α-quartz SiO2(10-10) with 7.6 vicinal silanols per nm², recoil ejection of O from the surface, kick along the outward normal to the O atom, which has 2 O-Si bonds to the surface and lies 1.12 Å below the highest atom, 1.31 nm² cell at 0 K; r2SCAN molecular dynamics (remark: not checked against measurements); estimated residual outward kinetic energy of O after escape, for a recoil energy of 12.52 eV 0.83 eV; estimated residual outward kinetic energy of O after escape, for a recoil energy of 13.58 eV 2.50 eV
aminated monoclinic HfO2(001) with 3.8 bridging NH2 and 3.8 bridging OH per nm², recoil ejection of O from the surface, kick along the outward normal to the O atom, which has 3 O-Hf bonds to the surface and lies 2.63 Å below the highest atom, 1.06 nm² cell at 0 K; r2SCAN molecular dynamics (remark: not checked against measurements); estimated residual outward kinetic energy of O after escape, for a recoil energy of 12.42 eV 0.58 eV; estimated residual outward kinetic energy of O after escape, for a recoil energy of 14.13 eV 2.53 eV